Calculated properties

* Fe$_3$Ga$_2$Li$_3$Se$_8$ (P-4): r²SCAN (remark: the magnetic order is undecided) total magnetic moment per atom 0.3 Bohr magnetons per atom
* MoAuB2 (P3m1): r²SCAN total magnetic moment per atom 0.0 Bohr magnetons per atom
* VP2O7 (I212121): r²SCAN total magnetic moment per atom 0.0 Bohr magnetons per atom
* Mg$_{12}$C$_{15}$H$_{16}$I$_8$Br$_{16}$ (P1): r²SCAN total magnetic moment per atom 0.0 Bohr magnetons per atom
* RhTe$_{10}$Ti$_4$ (C2/m): r2SCAN+rVV10 total magnetic moment per atom 0.0 Bohr magnetons per atom
* BCr$_2$Si$_3$Ta$_3$ (P6$_3$/mcm): r²SCAN total magnetic moment per atom 0.0 Bohr magnetons per atom
* CuS$_6$ScTi$_2$ (P312): r²SCAN total magnetic moment per atom 0.0 Bohr magnetons per atom
* TlPaHf23Si7O64 (P1): r²SCAN total magnetic moment per atom 0.0 Bohr magnetons per atom
* Ge2ClF3 (P212121): r2SCAN+rVV10 total magnetic moment per atom 0.0 Bohr magnetons per atom
* Nb3Te2Br4 (P-1): r2SCAN+D4 total magnetic moment per atom 0.0 Bohr magnetons per atom
* P$_2$S$_{31}$Ti$_{15}$ (R3m): HSE06+D3 total magnetic moment per atom 0.0 Bohr magnetons per atom
* HfRaTe$_3$ (Pnma): r2SCAN+rVV10 total magnetic moment per atom 0.0 Bohr magnetons per atom
* Li3In5O9 (Cm): r²SCAN total magnetic moment per atom 0.0 Bohr magnetons per atom
* Cs$_2$FO$_{12}$Sb$_4$Y (R-3): r2SCAN+rVV10 total magnetic moment per atom 0.0 Bohr magnetons per atom
* Bi$_2$C$_3$Nb$_4$ (P-3m1): r2SCAN+rVV10 total magnetic moment per atom 0.0 Bohr magnetons per atom
* Ba$_2$GeNi$_2$P (Cmc2$_1$): r²SCAN total magnetic moment per atom 0.0 Bohr magnetons per atom
* zinc-blende CdSe: r2SCAN+rVV10 total magnetic moment per atom 0.0 Bohr magnetons per atom
* alpha-O$_7$Sr$_2$V$_2$ (P-1): r²SCAN total magnetic moment per atom 0.0 Bohr magnetons per atom
* Ag3Sb (P63/mmc): r²SCAN total magnetic moment per atom 0.0 Bohr magnetons per atom
* HfO$_6$Sr$_2$Zr (P2$_1$/c): HSE06 total magnetic moment per atom 0.0 Bohr magnetons per atom
* rhombohedral Bi$_2$Se$_3$: r2SCAN+rVV10 total magnetic moment per atom 0.0 Bohr magnetons per atom
* N$_6$Zr$_5$ (P-3m1): r²SCAN total magnetic moment per atom 0.0 Bohr magnetons per atom
* Bi2OSe2 (P4/nmm): r2SCAN+rVV10 total magnetic moment per atom 0.0 Bohr magnetons per atom
* CaHf2N2 (P3m1): r²SCAN total magnetic moment per atom 0.0 Bohr magnetons per atom
* Cu$_6$Ni$_8$Sb$_5$ (I-4): r²SCAN total magnetic moment per atom 0.0 Bohr magnetons per atom
* Ba$_3$SbTe (P3m1): r2SCAN+rVV10 (remark: the magnetic order is undecided) total magnetic moment per atom 0.2 Bohr magnetons per atom
* Re$_7$W (Fm-3m): r²SCAN total magnetic moment per atom 0.0 Bohr magnetons per atom
* U2Pt2Sn (P42/mnm): r²SCAN (remark: the magnetic order is undecided) total magnetic moment per atom 0.0 Bohr magnetons per atom
* Ba3Mg2Sc2As2O5 (I4/mmm): r²SCAN total magnetic moment per atom 0.0 Bohr magnetons per atom
* LiIn2GaSb2Te2 (P-4m2): r2SCAN+rVV10 total magnetic moment per atom 0.0 Bohr magnetons per atom
* CaGaAlSi (P-3m1): r²SCAN total magnetic moment per atom 0.0 Bohr magnetons per atom
* Cu$_5$S$_3$ (R-3m): PBEsol total magnetic moment per atom 0.0 Bohr magnetons per atom